DFT results

## aqueous cleavage of the Si-O bond of Si(CH3)-O at a corner of the cage Si4O6, whose other corners bear H (a cluster model of a low-k organosilicate) by water (helped by H3PO4), with 3 extra explicit water molecules and 1 M etchant, via an associative route other than the lowest route identified
PBE0-D3(BJ)/SMD//B3LYP-D4 results
remark: this method missed its lab check
Gibbs free energy of activation ΔG‡ at 25 °C for the greatest climb from the reactants or any previously reached minimum: 73.1 kJ mol⁻¹

## reaction AlCpCl2* → AlCl2* + (Cp)* on Al-terminated γ-TiAl(110)
rev-vdW-DF2 results
remark: this method missed its lab check
activation energy from the adsorbed reactant: 0.39 eV
transition-state energy referenced to the vapor-phase reactant: -1.64 eV

## Ta₂OsB₂ (tantalum osmium boride) (P4/mnc, #128), r2SCAN-relaxed structure
LAK results
specific Sharvin conductance, (001) plane: 0.433 ×10¹⁵ S/m²
specific Sharvin conductance, (100) plane: 0.405 ×10¹⁵ S/m²
specific Sharvin conductance, (110) plane: 0.395 ×10¹⁵ S/m²
specific Sharvin conductance, (101) plane: 0.424 ×10¹⁵ S/m²
specific Sharvin conductance, (111) plane: 0.419 ×10¹⁵ S/m²

## [PtCl₄(OH)₂]2- + Cl- + H+ = [PtCl₅(OH)]2- + H₂O (aqueous)
PBE0-D3(BJ)/SMD//B3LYP-D4 with 12 explicit outer waters results
remark: not checked against measurements, and ωB97M-V/SMD's mean absolute error on binding constants is 1.8 log units
log K at 25 °C: 2.8

## Sc₂Rh₅GaB₂ (scandium rhodium gallium boride) (P4/mbm, #127), r2SCAN-relaxed structure
HSE results
specific Sharvin conductance, (001) plane: 0.290 ×10¹⁵ S/m²
specific Sharvin conductance, (100) plane: 0.199 ×10¹⁵ S/m²
specific Sharvin conductance, (110) plane: 0.181 ×10¹⁵ S/m²
specific Sharvin conductance, (101) plane: 0.286 ×10¹⁵ S/m²
specific Sharvin conductance, (111) plane: 0.282 ×10¹⁵ S/m²

## Al(111) clean surface, reaction Cl* + SiMe3* → SiMe3Cl (ligand's removal by a reducing agent's fragment; following SiMe3Cl → SiMe3* + Cl*; the grafted Si is bonded to one Al of the surface), 1.10 nm² surface cell
r²SCAN+rVV10 results
ΔZPE‡: 0.01 eV
ΔZPE of reaction (to separated products): 0.01 eV

## single Fe atom on free-standing ML 1T-SnS₂ with a top-bottom S vacancy pair at the shortest possible separation, at the saddle point for penetration through the sheet
r²SCAN+rVV10 results
sheet deformation energy: 2.70 eV

## SiF₂N(CH₃)₂ on CsCl-structured RuSi(110), mixed Ru/Si termination
rev-vdW-DF2 results
remark: this method missed its lab check
E_form relative to CH₄, NH₃, SiH₄, HF and H₂ gases: -2.81 eV

## HfF₄(AsH₃) → HfF₄ + AsH₃ (gas phase)
PBE0-D3(BJ)//ωB97X-D3(BJ) results
remark: not checked against measurements
bond dissociation energy D_0: 0.31 eV

## gas-phase reaction WI3 → WI2 + I
a collision-limit estimate on PBE0-D3(BJ) with Lindemann falloff results
remark: not checked against measurements
common logarithm of an upper bound to k in s⁻¹ at 300 °C, N₂ bath gas at 100 Pa: -13.3

## hexagonal close-packed Ru, substitutional Mg impurity
RPBE results
remark: the same calculation in PBEsol missed its lab check
relaxation volume: 2.8 Å³
rate of change of formation energy with (001) in-plane biaxial tensile strain: -36 meV/%
formation energy change per unit tensile strain under [100] uniaxial stress: -13 meV/%

## amorphous Ga₂O₃, Ga atom (neighbours O at 1.84, 1.85 and 1.87 Å; nearest metal Ga at 2.73 Å; 1.8 Å from the defect) with the most spin in its sphere at an O vacancy holding one H (charge 0; as H on metal; the missing O was bonded to 3 Ga; nearest metals Ga at 1.7 Å, Ga at 1.8 Å, Ga at 1.9 Å, Ga at 3.3 Å and Ga at 3.3 Å)
LAK on r²SCAN geometries results
remark: a learned potential made the glass; this form is never the stable one in HSE06
Ns↑ − Ns↓ in the atom's PAW sphere: 0.149 electrons
p component of the local spin magnetization in the PAW sphere: 0.127 electrons
on-site d spin population (PAW sphere): 0.006 electrons

## H/GaN(0001), with the reaction site excluded from the H coverage, reaction H2(g) + CH3* → H* + CH4(g) (exchange with a surface group; the molecule's H atom bonds to the surface group's C atom, and the rest of the molecule stays on the surface) at a surface Ga atom, H-covered to 0.75 monolayer, next to an H-covered Ga, 1.05 nm² periodic surface cell
rev-vdW-DF2//r²SCAN+rVV10 results
remark: not checked against measurements
E_ads before reaction (negative = bound): -0.17 eV
energy of the separated products relative to the separated reactants: -0.14 eV
reaction energy from separated reactants to adsorbed products, before desorption: -0.40 eV
energy of desorption of the gaseous product: 0.25 eV

## cyclic surface species cyclo[CH(CH₂CH₃)CH₂CH₂CH₂CH₂] on the mixed aluminum/nickel-terminated NiAl(110) face
optB88-vdW//rev-vdW-DF2 results
remark: the same calculation in rev-vdW-DF2 missed its lab check on binding energies
G_ads (harmonic), 10 Pa, 200 °C: 0.55 eV
G_ads (harmonic), 10 Pa, 300 °C: 0.79 eV
G_ads (harmonic), 10 Pa, 400 °C: 1.04 eV

## gas-phase reaction AsMe2Ph → AsMe2 + Ph
a collision-limit estimate on ωB97M-V//PBE0-D3(BJ) results
remark: not checked against measurements
log₁₀ of the upper-bound high-pressure-limit rate coefficient in s⁻¹ at 200 °C: -15.3
log₁₀ of the upper-bound high-pressure-limit rate coefficient in s⁻¹ at 300 °C: -9.3
log₁₀ of the upper-bound high-pressure-limit rate coefficient in s⁻¹ at 400 °C: -5.0

## conversion of adsorbed Al(C₂H₅)₃Cl and adsorbed TaCl₄ into adsorbed Al(C₂H₅)₂Cl and adsorbed Ta(C₂H₅)Cl₄ on Al-terminated Al₃Ta(110)
harmonic transition-state theory on RPBE//rev-vdW-DF2 results
remark: the program warned about an electronic state; the surface itself rearranges
lg(kf/s⁻¹) at 200 °C, site-normalised, unit coverages: -10.1
lg(kf/s⁻¹) at 300 °C, site-normalised, unit coverages: -6.4
lg(kf/s⁻¹) at 400 °C, site-normalised, unit coverages: -3.8